C4H12F4O2S2Pb2 [P-1, no. 2] (at 4.5 GPa) was studied in hybrid DFT (HSE06) (remark: doubtful), where its mean electron effective mass equals 1.63 m_e. Ta2Nb2S7Te [Pm, no. 6] (on the lattice of Nb2Re2S7Te) was studied in r2SCAN+D3(BJ), where its density of states within about 0.4 eV of the Fermi level equals 0.591 states/eV per atom, its shear modulus (Hill average) equals 27.51 GPa, its Young's modulus (Hill average) equals 72.16 GPa and its Poisson's ratio (Hill average) equals 0.311.